According to DFT-PBEsol, CsCl-type AlCo has a cell volume per atom of 11 Å³/atom. According to DFT-PBE, a two-dimensional (2D) nanosheet of Zr₂N₂ClBr (remark: doubtful) has an ionization potential of 6.7 eV. At the DFT-r2SCAN level, Ga₂InP₂As [Cm] shows a cell volume per atom of 23 Å³/atom. At the rVV10 level, ScSbSeTe2 [R3m] shows a bulk modulus B0 of 35 GPa. At the revPBE level, a fcc Ag(111) slab (film 9.6 angstroms in thickness) (remark: doubtful: it includes the strain energy of another functional's geometry) shows a surface energy per unit area of 0.6 J/m2. Measurements on Ag (Fm-3m) find a mean surface energy of 1.14 J/m² (crystal-vapour). At the PBE+D3(BJ) level, the (11-20) surface of MgZnO2 [R-3m] (6.1 Å film) (remark: doubtful: it includes the strain energy of another functional's geometry) shows a surface energy per unit area of 2.4 J/m2. According to DFT-PBE, a PdCs₂C₂(112̄0) slab [P3̄m1] (film 5.8 angstroms in thickness) has a surface energy per unit area of 0.1 J/m2. At the DFT-PBEsol level, GeSi₅ [I4̄m2] shows a cell parameter a of 3.873 Å and a lattice constant c of 16.43 Å.